Calculated properties

tetragonal CePaN₂Te (I4mm, no. 107) | hybrid DFT (HSE06) | calculated bandgap: 1.63 eV
orthorhombic Cs₃LiP₂O₇ (C222₁, no. 20) | hybrid DFT (HSE06) | calculated bandgap: 6.48 eV
orthorhombic Y₅Ni₆ (Cmmm, no. 65) | DFT (r2SCAN) | calculated bandgap: 0.00 eV
orthorhombic Cr₃P₂ (Pnma, no. 62) | DFT (r2SCAN) | calculated bandgap: 0.00 eV
TlNp6O18 (P1) | r2SCAN+U | calculated bandgap: 1.60 eV
rhombohedral Ca₃Ta₄O₁₂F₂ (R-3m, no. 166) | hybrid DFT (HSE06) | calculated bandgap: 5.09 eV
orthorhombic La₂Pd₂Sn (Immm, no. 71) | DFT (r2SCAN) | calculated bandgap: 0.00 eV
CuSnVS4 (Imma) | hybrid DFT (HSE06) | calculated bandgap: 0.74 eV
monoclinic Cs₂U₃S₈ (C2/m, no. 12) | hybrid DFT (HSE06) | calculated bandgap: 0.52 eV
tetragonal Mg₃P₂ (P4₂/nmc, no. 137) | DFT (r2SCAN) | calculated bandgap: 1.83 eV [lab value: Mg3P2 (Ia-3): band gap = 1.6 eV (approximate value)]
triclinic C₇H₅LaO₇S (P-1, no. 2) | hybrid DFT (HSE06) | calculated bandgap: 4.25 eV
monoclinic ordered PbZr₀.₅Ti₀.₅O₃ (Cm, no. 8) | hybrid DFT (HSE06) | calculated bandgap: 3.89 eV
monoclinic TlBa₂OsO₆ (C2/m, no. 12) | hybrid DFT (HSE06) | calculated bandgap: 1.06 eV
tetragonal YSc(AsO₄)₂ (I-4m2, no. 119) | DFT (r2SCAN) | calculated bandgap: 4.65 eV
monoclinic Ba₂YS₃ (C2/m, no. 12) | hybrid DFT (HSE06) | calculated bandgap: 0.00 eV
CaInPuBr6 (P-31c) | hybrid DFT (HSE06) | calculated bandgap: 2.63 eV
InAlP2S8 (P222) | r2SCAN+rVV10 | calculated bandgap: 2.82 eV
rhombohedral PrNpO₄ (R-3m, no. 166) | hybrid DFT (HSE06) (remark: 4f levels left out) | calculated bandgap: 2.34 eV
AgScSnS3 (Cmcm) | hybrid DFT (HSE06) | calculated bandgap: 1.62 eV
tetragonal LiMgCdF₆ (P4₂nm, no. 102) | hybrid DFT (HSE06) | calculated bandgap: 0.00 eV
orthorhombic CON₆ (Pnma, no. 62) | hybrid DFT (HSE06) | calculated bandgap: 4.94 eV
orthorhombic La₂PuTaN₅ (Cmc2₁, no. 36) | hybrid DFT (HSE06) | calculated bandgap: 1.22 eV
monoclinic LaAsO₃ (P2₁/m, no. 11) | hybrid DFT (HSE06) | calculated bandgap: 3.98 eV
monoclinic Hg₃SnTe₂F₆ (C2/m, no. 12) | hybrid DFT (HSE06) | calculated bandgap: 3.16 eV